First-principles data

Formula, Symmetry, Functional, Optical absorption per unit volume of a small spherical particle in water between 400 and 700 nm [μm²/μm³], Optical absorption per unit volume of a small spherical particle in water between 700 and 1350 nm [μm²/μm³]
Mg2Au2Ga3, C2/m, r²SCAN, 12, 3.5
LiYCu2P2, "P-3m1, #164", r²SCAN, 12, 3.3